{"compound": "Pb4SSe2Te", "space_group": "F222", "method": "PET-OMAD-S (machine-learned potential)", "softest optical mode frequency at q = 0 (negative if unstable) [1/cm]": -49.78}